Computed values

amorphous HfO2 film surface with an areal OH density of 6.7/nm², HfCl4 adsorbed on a full inhibitor layer of imidazole (bound by imidazole + OH* → C3H3N2* + H2O; 3.3 per nm²), in-plane cell area 1.19 nm² by optB88-vdW//r²SCAN+rVV10 (remark: not checked against measurements; one patch of a glass that a learned potential made) -> molecular adsorption energy (negative if bound) -2.21 eV
clean (110) facet of W, reaction C4H12NSi* → CH3* + C3H9NSi* at a full inhibitor layer of bis(dimethylamino)dimethylsilane (bound by SiMe2(NMe2)2 → SiC4H12N* + C2H6N*; 1.3 per nm²), in-plane cell area 1.48 nm² by transition-state theory on rev-vdW-DF2//r²SCAN+rVV10 (remark: r2SCAN+rVV10 missed its lab check on layers' densities and losses; faster ways of decomposing weren't searched; the product can fall back, so it assumes a further step that takes 1 s; the products may lie far above their lowest places; with estimated vibrations) -> log10 of the net rate per site in s⁻¹, ignoring competing reactions (150 °C) -5.4, log10 of the net rate per site in s⁻¹, ignoring competing reactions (250 °C) -4.5, log10 of the net rate per site in s⁻¹, ignoring competing reactions (350 °C) -3.9, log10 of the net rate per site in s⁻¹, ignoring competing reactions (450 °C) -3.4
bare (100) face of TiN, ZrCl4 adsorbed on a full inhibitor layer of aniline (bound by aniline → C6H6N* + ½ H2; 4.5 per nm²), in-plane cell area 1.78 nm², pressure of the gas 10 Pa by transition-state theory on rev-vdW-DF2//r²SCAN+rVV10 (remark: not checked against measurements; with estimated vibrations) -> log10 of the equilibrium fractional coverage by the intact molecule, ignoring reactions (250 °C) -12.0
bare Cu(110), reaction C4H9S* → C4H9* + S* at a full inhibitor layer of butanethiol (bound by BuSH → C4H9S* + ½ H2; 5.6 per nm²), 1.08 nm² cell by transition-state theory on r²SCAN+rVV10 (remark: this method missed its lab check on layers' densities and losses; a surface atom is also pulled from its site; other bonds change too; the product can fall back, so it assumes a further step that takes 1 s; the products may lie far above their lowest places; with estimated vibrations) -> log10 of the net rate per site in s⁻¹, ignoring competing reactions (150 °C) -2.0, log10 of the net rate per site in s⁻¹, ignoring competing reactions (250 °C) -1.6, log10 of the net rate per site in s⁻¹, ignoring competing reactions (350 °C) -1.4, log10 of the net rate per site in s⁻¹, ignoring competing reactions (450 °C) -1.2
clean (0001) facet of Ru, bis(ethylcyclopentadienyl)ruthenium adsorbed on a full inhibitor layer of CF3C2H4SH (bound by CF3C2H4SH → C3H4SF3* + ½ H2; 5.7 per nm²), in-plane cell area 1.57 nm² by r²SCAN+rVV10 (remark: not checked against measurements) -> molecular adsorption energy (negative if bound) -0.55 eV
wurtzite CoO(0001) with 5.7 bridging OH per nm² (a model of cobalt's native oxide), carrying the product of Ru(dmbd)(CO)3 → Ru(dmbd)(CO)2* + CO, reaction Ru(dmbd)(CO)2* + H2 → RuH(CO)2(dmbd·H)*, in-plane cell area 1.40 nm², pressure of the gas 10 Pa by transition-state theory on rev-vdW-DF2//r²SCAN+rVV10 (remark: not checked against measurements; the product can fall back, so it assumes a further step that takes 1 s; this method nearly closes the oxide's gap) -> log10 of the net rate per site in s⁻¹, ignoring competing reactions (150 °C) -14.5, log10 of the net rate per site in s⁻¹, ignoring competing reactions (250 °C) -11.3, log10 of the net rate per site in s⁻¹, ignoring competing reactions (350 °C) -9.4, log10 of the net rate per site in s⁻¹, ignoring competing reactions (450 °C) -9.2
β-Si3N4(0001) surface with 6.0 Cl atoms and 6.0 NH groups per nm², reaction Cl* + Hf(NMe2)4 → NMe2* + HfCl(NMe2)3 (Hf(NMe2)4 = tetrakis(dimethylamido)hafnium), in-plane cell area 1.50 nm², pressure of the gas 10 Pa by transition-state theory on optB88-vdW//r²SCAN+rVV10 (remark: not checked against measurements) -> log10 of the rate constant of desorption of the gaseous product in s⁻¹ (250 °C) 11.8
amorphous SiO2 film surface with an areal OH density of 4.1/nm², H2 adsorbed on a full inhibitor layer of butanoic acid (bound by nPrCOOH + OH* → C4H7O2* + H2O; 3.4 per nm²), in-plane cell area 1.45 nm² by rev-vdW-DF2//r²SCAN+rVV10 (remark: r2SCAN+rVV10 missed its lab check on layers' densities and losses; one patch of a glass that a learned potential made; the slab has a lower form) -> molecular adsorption energy (negative if bound) -0.12 eV
amorphous Al2O3 film surface with an areal OH density of 7.2/nm², reaction SiMe2Cl2 → SiMe2Cl* + Cl* (with one of the surface's OH pulled off it and onto the Si in the product's settled form, so that the unit has no bond to the surface; SiMe2Cl2 = dichlorodimethylsilane), in-plane cell area 1.11 nm², pressure of the gas 10 Pa by transition-state theory on ωB97M-V//r²SCAN+rVV10 (remark: r2SCAN+rVV10 missed its lab check on sticking probabilities; a lower path may exist; one patch of a glass that a learned potential made; the slab has a lower form; with estimated vibrations) -> log10 of the rate constant of the reaction from the adsorbed state in s⁻¹ (250 °C) 1.2
hydroxylated m-ZrO2(-111) with 4.5 bridging OH/nm², tricarbonyl(trimethylenemethane)ruthenium adsorbed on a full inhibitor layer of ethanol (bound by EtOH + OH* → C2H5O* + H2O; 4.5 per nm²), less one molecule per cell,, in-plane cell area 1.33 nm² by rev-vdW-DF2//r²SCAN+rVV10 (remark: not checked against measurements) -> molecular adsorption energy (negative if bound) -0.68 eV
bare cubic TaN(100), distorted, 3-hexyne adsorbed, in-plane cell area 1.54 nm² by rev-vdW-DF2//r²SCAN+rVV10 (remark: not checked against measurements; a structure isn't fully relaxed; its electronic state is in doubt; the ideal slab's distortion is peculiar to this cell) -> molecular adsorption energy (negative if bound) -2.07 eV